Calculated properties

formula & space group & case & theory & result \\
\hline
EuHBr & P4/nmm & (100) surface, 10.1 Å film & HSE06 hybrid DFT & ionization energy 3.69 eV \\
cubic PbIn$_{2}$O$_{4}$ & No. 227 & - & DFT (PBEsol) & volume 15.2 Å³ per atom \\
orthorhombic NbMo$_{2}$Ir & No. 40 & - & DFT (PBEsol) & density of states within about 0.4 eV of the Fermi level 1.020 states/eV per atom \\
Ge7S2Se2Te3 & Cm & - & rSCAN & theoretical widest gap near the Fermi level 0.458 eV; theoretical gap between filled and empty levels 0.458 eV \\